Within SevenNet-0 (machine-learned potential), B6 Fe4 La3 Os4 (Fmm2, no. 42) is found to have a lowest optical phonon at the zone centre (negative if imaginary) of 59.36 cm⁻¹.
O3 W1 (Pm-3m, no. 221) (-1% biaxial strain in the (110) plane) was studied in GGA-PBE (remark: doubtful), where its lowest optical phonon at the zone centre (negative if imaginary) equals -279.6 cm⁻¹.
Within PET-OMAD-S (machine-learned potential), Al3 In3 N4 Sb2 (P3m1, no. 156) is found to have a lowest optical phonon at the zone centre (negative if imaginary) of -30.89 cm⁻¹.
Within SevenNet-0 (machine-learned potential), Fe1 La1 Si1 (P4/nmm, no. 129) is found to have a lowest optical phonon at the zone centre (negative if imaginary) of 71.58 cm⁻¹.